DFT results

Compound  Space group  Case  Theory  Remark  Result
RuSi2  No. 64  Na(i) center  r2SCAN  -  volume occupied by a single inserted Na atom 17.1 Å^3; change in total magnetization of the cell upon insertion of one Na atom 0.00 μB
zinc-blende GeSi  F-43m  interstitial Na  r2SCAN  -  volume occupied by a single inserted Na atom 13.6 Å^3; change in total magnetization of the cell upon insertion of one Na atom 0.00 μB
ZnIn2GeN4  No. 121  Na(i) center  r2SCAN  with one Zn atom pushed out of its site  volume occupied by a single inserted Na atom 23.8 Å^3
ordered Mg0.75Cd0.25Te  No. 115  Na(i) center  r²SCAN+rVV10  -  volume occupied by a single inserted Na atom 22.2 Å^3; change in total magnetization of the cell upon insertion of one Na atom 0.00 μB
β-NaFeO2-type MgSiN2  -  Na(i) center  r2SCAN  -  volume occupied by a single inserted Na atom 15.6 Å^3; change in total magnetization of the cell upon insertion of one Na atom 0.00 μB
keatite (SiO2)  -  Na(i) center  r2SCAN  -  volume occupied by a single inserted Na atom 38.3 Å^3; change in total magnetization of the cell upon insertion of one Na atom 0.00 μB
ZnBe3O4  No. 121  Na(i) center  r2SCAN  with one Be atom pushed out of its site  volume occupied by a single inserted Na atom 21.4 Å^3